Computed values

CaY₄ON₄ (I4/mmm)
functional: HSE06 hybrid DFT
calculated smallest direct gap: 1.34 eV